DFT (r2SCAN) run on orthorhombic InNTa in Cmc2_1, orthorhombic finished: E_f = -0.86 eV atom⁻¹
DFT (r2SCAN) run on Cu2RuO3 in P21/m finished: E_f = -0.78 eV atom⁻¹
DFT (r2SCAN) run on MnFe2GaN4 in I-4 finished: E_f = -0.27 eV atom⁻¹
DFT (r2SCAN) run on triclinic O5WZn2 in P-1, triclinic finished: E_f = -1.99 eV atom⁻¹
DFT (r2SCAN) run on triclinic BaHfLa3O12ScY2 in P-1, triclinic finished: E_f = -3.73 eV atom⁻¹
DFT (r2SCAN) run on orthorhombic Ag3O4V in P2_12_12_1, orthorhombic finished: E_f = -1.24 eV atom⁻¹
r²SCAN+U+rVV10 run on MnSnVO6 in P21212 finished: E_f = -2.11 eV atom⁻¹
hybrid DFT (HSE06) run on rhombohedral BiNbO6Re in R3, rhombohedral finished: E_f = -1.77 eV atom⁻¹
DFT (r2SCAN) run on orthorhombic GaN5Y4 in Pca2_1, orthorhombic finished: E_f = -1.62 eV atom⁻¹
DFT (r2SCAN) run on monoclinic N5U3 in C2/c, monoclinic finished: E_f = -1.66 eV atom⁻¹
r²SCAN+U run on O7Ru2Tb2 pyrochlore finished: E_f = -2.47 eV atom⁻¹
DFT (r2SCAN) run on orthorhombic FeMn3Si6 in Pcc2, orthorhombic finished: E_f = -0.12 eV atom⁻¹
r²SCAN+rVV10 run on Fr5InTe4 in I222 finished: E_f = -1.06 eV atom⁻¹
DFT (r2SCAN) run on tetragonal AlFe2Ir4Mg in P4/mmm, tetragonal finished: E_f = -0.49 eV atom⁻¹
hybrid DFT (HSE06) run on monoclinic O4OsY in P2_1, monoclinic finished: E_f = -2.16 eV atom⁻¹
r²SCAN+rVV10 run on orthorhombic Cd2Cu4Hf2Ni3Zn in Cmc2_1, orthorhombic finished: E_f = -0.23 eV atom⁻¹